Calculated properties

Q: What does HSE06 give for AsAu$_{2}$BBa (I4mm)?
A: The wavenumber of the lowest-lying optical phonon at the Brillouin zone centre (negative if imaginary) is 32.16 cm-1.

Task: estimate the HSE06 result for AuCo$_{2}$MnN (P4/mmm).
Answer: wavenumber of the lowest-lying optical phonon at the Brillouin zone centre (negative if imaginary) 140.5 cm-1

Q: What does HSE03 give for Au$_{2}$NbV (P4/mmm) (+0.75% biaxial strain in the (110) plane)?
A: The wavenumber of the lowest-lying optical phonon at the Brillouin zone centre (negative if imaginary) is 70.10 cm-1.

Task: estimate the PBEsol result for BaCaS2 (P63/mmc).
Answer: wavenumber of the lowest-lying optical phonon at the Brillouin zone centre (negative if imaginary) 61.06 cm-1, ⟨ε$_{∞}$⟩ 5.257, long-wavelength refractive index n$_{∞}$ averaged over polarisation directions 2.293 and n$_{e}$ − n$_{o}$ 0.105

Q: What does r2SCAN+D3(BJ) give for Ga$_{3}$Ge$_{3}$S$_{2}$Sb$_{3}$Se (P31m)?
A: The wavenumber of the lowest-lying optical phonon at the Brillouin zone centre (negative if imaginary) is 56.24 cm-1.

Q: What does r²SCAN give for LiAg3I4 (I-42m) (+2% biaxial strain in the (001) plane)?
A: The wavenumber of the lowest-lying optical phonon at the Brillouin zone centre (negative if imaginary) is 25.73 cm-1, the ⟨ε$_{∞}$⟩ is 4.129, the long-wavelength refractive index n$_{∞}$ averaged over polarisation directions is 2.032 and the n$_{e}$ − n$_{o}$ is -0.031.

Q: What does HSE06 give for Sc$_{2}$Te (I4/mmm) (-1.5% biaxial strain in the (001) plane)?
A: The wavenumber of the lowest-lying optical phonon at the Brillouin zone centre (negative if imaginary) is 93.18 cm-1.

Q: What does HSE06 give for Li$_{3}$Zn (Pm$\bar{3}$m) (on the lattice of ZnAg3)?
A: The wavenumber of the lowest-lying optical phonon at the Brillouin zone centre (negative if imaginary) is 178.2 cm-1.

Task: estimate the rVV10 result for BiSbSe$_{2}$Te (P2$_{1}$/m) (at 3 GPa).
Answer: wavenumber of the lowest-lying optical phonon at the Brillouin zone centre (negative if imaginary) 39.32 cm-1

Q: What does r²SCAN give for ScW (P4/nmm)?
A: The wavenumber of the lowest-lying optical phonon at the Brillouin zone centre (negative if imaginary) is 113.3 cm-1, the ρ$_{ab}$ (phonon-limited, 300 K) is 16.89 μΩ cm, the phonon-limited electrical resistivity ρ$_{c}$ at room temperature is 51.04 μΩ cm, the electron-phonon mass enhancement parameter λ is 0.245 and the electron mean free path at room temperature is 8.033 nm.

Q: What does PBEsol give for PbSe$_{3}$Sn$_{2}$ (Immm)?
A: The wavenumber of the lowest-lying optical phonon at the Brillouin zone centre (negative if imaginary) is 23.25 cm-1.

Q: What does HSE03 give for AgInMgTe$_{3}$ (Cm)?
A: The wavenumber of the lowest-lying optical phonon at the Brillouin zone centre (negative if imaginary) is 33.26 cm-1.

Task: estimate the HSE06 result for AgCoInPd (Pmmm) (+4.5% shear strain between [001] and [010]).
Answer: wavenumber of the lowest-lying optical phonon at the Brillouin zone centre (negative if imaginary) 96.56 cm-1

Task: estimate the PBEsol result for CsF$_{6}$KZr (P312).
Answer: wavenumber of the lowest-lying optical phonon at the Brillouin zone centre (negative if imaginary) 30.79 cm-1, ⟨ε$_{∞}$⟩ 1.944, long-wavelength refractive index n$_{∞}$ averaged over polarisation directions 1.394 and n$_{e}$ − n$_{o}$ -0.023

Q: What does r²SCAN give for InAl3P2Sb2 (R3m)?
A: The wavenumber of the lowest-lying optical phonon at the Brillouin zone centre (negative if imaginary) is 44.92 cm-1.

Q: What does PBEsol give for Ta5As2P3 (P-6m2)?
A: The wavenumber of the lowest-lying optical phonon at the Brillouin zone centre (negative if imaginary) is 79.76 cm-1.